A tin-on-magnesium antisite defect (SnMg) in chalcopyrite MgSnAs2 was studied in r2SCAN+rVV10 with HSE06 band edges, where its ZPL (h⁺ capture at q = +1) equals 1.04 eV, its reorganisation energy λ for hole capture by a centre of charge +1 equals 0.15 eV, its mean phonon energy Eph for capture of a hole by the +1 charge state equals 21 meV, its S (Huang–Rhys, lower bound) for h⁺ capture at q = +1 equals 7.3, its classical barrier for nonradiative hole capture in charge state +1 equals 1.27 eV and its PL peak position for radiative hole capture by the +1 charge state equals 0.89 eV.